Simulation summary

According to PBEsol ΔSCF on r2SCAN+rVV10 geometries, an N atom (in a molecule with no bond to the surface; bonded to 2 H and C; accepting an H bond from O, donating an H bond to O) of intact adsorbed aniline on α-cristobalite SiO2(101) with 4.9 single silanols per nm² (coverage 0.61 per nm²) (remark: its lab check passed, but had no case like this) has a core-level N 1s binding energy (from the vacuum level of the adsorbate-free surface, calibrated to one measured line) of 405.30 eV.
According to PBEsol ΔSCF on r2SCAN+rVV10 geometries, an N atom (in H6HfN3; bonded to 2 H and Hf; accepting an H bond from N; one of 3 alike) of the adsorbed product of the step N-Hf(NH2)2(NEtMe)* + NH3 → N-Hf(NH2)3* + HNEtMe (earlier: Hf(NEtMe)4 binds at N-H and loses NEtMe as HNEtMe, then NH3 replaces the grafted group's NEtMe with NH2, releasing HNEtMe (twice)) on β-Si3N4(0001) termination carrying 6.0 NH2 + 6.0 NH per nm² (surface coverage 0.67 nm⁻²) (remark: its lab check passed, but had no case like this; the product may have lower forms) has a core-level N 1s binding energy (from the vacuum level of the adsorbate-free surface, calibrated to one measured line) of 401.37 eV and a core-level N 1s binding-energy shift (relative to the substrate's own line) of 0.82 eV.